{"formula": "Pb5S2Se3", "sg": "I4/mmm", "case": "-1.5% biaxial strain in the (001) plane", "xc": "HSE06", "lattice strain perpendicular to the (001) planes [%]": 0.345}
{"formula": "zirconium germanate (ZrGeO4)", "sg": "#141", "case": "+0.5% (001) biaxial strain", "xc": "r²SCAN", "lattice strain perpendicular to the (001) planes [%]": -0.324}
{"formula": "Al2AgNiRu", "sg": "#107", "case": "+2.25% (001) biaxial strain", "xc": "r²SCAN", "lattice strain perpendicular to the (001) planes [%]": -2.341}
{"formula": "Si3GeSn2", "sg": "#119", "case": "+1% (001) biaxial strain", "xc": "r²SCAN", "lattice strain perpendicular to the (001) planes [%]": -0.796}
{"formula": "AuPt5", "sg": "#123", "case": "-1.2% (001) biaxial strain", "xc": "r²SCAN", "lattice strain perpendicular to the (001) planes [%]": 1.832}
{"formula": "sodium hydrosulfide (NaHS)", "sg": "#87", "case": "+1.2% (001) biaxial strain", "xc": "r²SCAN", "lattice strain perpendicular to the (001) planes [%]": -0.136}
{"formula": "BiLiOSe", "sg": "#129", "case": "-2.25% (001) biaxial strain", "xc": "r²SCAN", "lattice strain perpendicular to the (001) planes [%]": 1.949}
{"formula": "B2NP", "sg": "#122", "case": "-2.4% (001) biaxial strain", "xc": "r²SCAN", "lattice strain perpendicular to the (001) planes [%]": 1.138}